Computed values

LDA + Kubo-Greenwood on PBEsol geometries run on structurally amorphous Ni36Al54N10, quenched from the melt, no thermal motion (remark: the same calculation in r2SCAN missed its lab check on glasses; a learned potential made the glass) finished: ρ_res = 180 μΩ-cm
r²SCAN + Kubo-Greenwood on PBEsol geometries run on ZrN in Fm-3m, randomly placed F atoms on N sites, 2.9 per 100 lattice sites, or 6% of the N sites, atoms at rest, averaged over directions finished: ρ_0 = 25.0 μΩ-cm, residual resistivity per unit defect concentration = 8.7 μΩ cm per % of sites
PBEsol + Kubo-Greenwood run on nickel disilicide (NiSi2) in Fm-3m, Al randomly substituted for Si, c = 2.9/100 per lattice site, or 4% relative to Si sites only, static ions, directional average (remark: over 15% unsure, as the sampled cells differ; the extrapolation to zero broadening is over 20% unsure) finished: ρ_0 = 6.3 μΩ-cm, residual resistivity per unit defect concentration = 2.2 μΩ cm per % of sites
r²SCAN + Kubo-Greenwood on PBEsol geometries run on molybdenum (Mo) in Im-3m, S randomly substituted for Mo, mean over directions with stationary atoms, 3.0 defects for every 100 sites of the host lattice finished: ρ_0 = 28.6 μΩ-cm, residual resistivity per unit defect concentration = 9.5 μΩ cm per % of sites
LDA + Kubo-Greenwood on PBEsol geometries run on tantalum (Ta) in Im-3m, F atoms dispersed at random in the lattice interstices, mean over directions with stationary atoms, 12.0 defects for every 100 sites of the host lattice (remark: not checked against measurements; not fully relaxed) finished: ρ_0 = 71.1 μΩ-cm, residual resistivity per unit defect concentration = 5.9 μΩ cm per % of sites
r²SCAN + Kubo-Greenwood on PBEsol geometries run on cobalt disilicide (CoSi2) in Fm-3m, Pd randomly substituted for Co, c = 2.9/100 per lattice site, or 9% relative to Co sites only, static ions, directional average (remark: the extrapolation to zero broadening is over 20% unsure) finished: ρ_0 = 7.6 μΩ-cm, residual resistivity per unit defect concentration = 2.6 μΩ cm per % of sites
LDA + Kubo-Greenwood on PBEsol geometries run on ruthenium aluminide (RuAl) in Pm-3m, Ru randomly substituted for Al, defect site fraction 2.8/100 overall, 6% on Al sites, FM initial guess, static ions, mean over x, y and z, σ = σ_↑ + σ_↓ (remark: spin mixing could raise it) finished: ρ_0 = 21.2 μΩ-cm, residual resistivity per unit defect concentration = 7.5 μΩ cm per % of sites
r²SCAN + Kubo-Greenwood on PBEsol geometries run on copper dialuminide (CuAl2) in I4/mcm, Mg randomly substituted for Al, c = 6.2/100 per lattice site, or 9% relative to Al sites only, static ions, directional average finished: ρ_0 = 12.4 μΩ-cm, residual resistivity per unit defect concentration = 2.0 μΩ cm per % of sites
LDA + Kubo-Greenwood on PBEsol geometries run on trinickel aluminide (Ni3Al) in Pm-3m, randomly distributed Al vacancies, defect site fraction 2.9/100 overall, 12% on Al sites, FM initial guess, static ions, mean over x, y and z, σ = σ_↑ + σ_↓ (remark: the extrapolation to zero broadening is over 20% unsure; may be somewhat high, as the method gives the perfect crystal a resistivity too; spin mixing could raise it; spin-orbit coupling, which is left out, would probably raise it; any ferromagnetism of this host is weak, and may not be real) finished: ρ_0 = 19.9 μΩ-cm, residual resistivity per unit defect concentration = 6.9 μΩ cm per % of sites
LDA + Kubo-Greenwood on PBEsol geometries run on aluminum (Al) in Fm-3m, I randomly substituted for Al, mean over directions with stationary atoms, 5.8 defects for every 100 sites of the host lattice (remark: the lattice partly rebuilt itself on relaxing; a cell changed shape, which a film might not allow) finished: ρ_0 = 27.4 μΩ-cm, residual resistivity per unit defect concentration = 4.7 μΩ cm per % of sites
PBEsol + Kubo-Greenwood run on dicobalt silicide (Co2Si) in Pnma, randomly distributed Co vacancies, defect site fraction 12.0/100 overall, 18% on Co sites, FM initial guess, static ions, mean over x, y and z, σ = σ_↑ + σ_↓ (remark: may be somewhat high, as the method gives the perfect crystal a resistivity too; spin mixing could raise it; the host has few or slow carriers, so it may be off severalfold; any ferromagnetism of this host is weak, and may not be real; a cell changed shape, which a film might not allow) finished: ρ_0 = 181 μΩ-cm, residual resistivity per unit defect concentration = 15 μΩ cm per % of sites
LDA + Kubo-Greenwood on PBEsol geometries run on amorphous Ti72Si18C10, melt-quenched, atoms at rest (remark: the same calculation in r2SCAN missed its lab check on glasses; a learned potential made the glass) finished: ρ_res = 183 μΩ-cm
LDA + Kubo-Greenwood on PBEsol geometries run on titanium disilicide (TiSi2) in Fddd, Sn randomly substituted for Si, c = 6.2/100 per lattice site, or 9% relative to Si sites only, static ions, directional average (remark: the extrapolation to zero broadening is over 20% unsure) finished: ρ_0 = 13.1 μΩ-cm, residual resistivity per unit defect concentration = 2.1 μΩ cm per % of sites
LDA + Kubo-Greenwood on PBEsol geometries run on titanium nitride (TiN) in Fm-3m, Mo randomly substituted for Ti, c = 12.0/100 per lattice site, or 24% relative to Ti sites only, static ions, directional average finished: ρ_0 = 102 μΩ-cm, residual resistivity per unit defect concentration = 8.5 μΩ cm per % of sites
r²SCAN + Kubo-Greenwood on PBEsol geometries run on scandium trialuminide (Al3Sc) in Pm-3m, Rh randomly substituted for Al, c = 12.0/100 per lattice site, or 16% relative to Al sites only, static ions, directional average finished: ρ_0 = 118 μΩ-cm, residual resistivity per unit defect concentration = 9.8 μΩ cm per % of sites
PBEsol + Kubo-Greenwood run on Cu2Al3 in P-3m1, randomly distributed Cu vacancies, c = 6.0/100 per lattice site, or 15% relative to Cu sites only, static ions, directional average finished: ρ_0 = 17.1 μΩ-cm, residual resistivity per unit defect concentration = 2.9 μΩ cm per % of sites
r²SCAN + Kubo-Greenwood on PBEsol geometries run on structurally amorphous Co35Al65, quenched melt, moments initialised ferromagnetically, frozen lattice, total from two parallel spin currents (remark: the same calculation in PBEsol missed its lab check on glasses; spin mixing could raise it; this functional tends to overestimate metals' moments; a learned potential made the glass) finished: ρ_res = 233 μΩ-cm
r²SCAN + Kubo-Greenwood on PBEsol geometries run on Ru2Al3 in I4/mmm, antisite mixing between the sublattices, chemical long-range order 0.90 (1 ordered, 0 random), started with aligned moments, no lattice vibrations, averaged over all directions, both spin channels combined as parallel resistors (remark: not checked against measurements; spin mixing could raise it; some moments ended antiparallel, which may not be the lowest order; this functional tends to overestimate metals' moments; relaxed without spin) finished: ρ_0 = 215 μΩ-cm
r²SCAN + Kubo-Greenwood on PBEsol geometries run on Ir in Fm-3m, randomly placed In atoms on Ir sites, 12.0 per 100 lattice sites, atoms at rest, averaged over directions finished: ρ_0 = 56.2 μΩ-cm, residual resistivity per unit defect concentration = 4.7 μΩ cm per % of sites
PBEsol + Kubo-Greenwood run on copper (Cu) in Fm-3m, Br randomly substituted for Cu, mean over directions with stationary atoms, 2.9 defects for every 100 sites of the host lattice finished: ρ_0 = 21.9 μΩ-cm, residual resistivity per unit defect concentration = 7.6 μΩ cm per % of sites
LDA + Kubo-Greenwood on PBEsol geometries run on Rh in Fm-3m, randomly placed Ga atoms on Rh sites, 2.9 per 100 lattice sites, atoms at rest, averaged over directions finished: ρ_0 = 9.7 μΩ-cm, residual resistivity per unit defect concentration = 3.4 μΩ cm per % of sites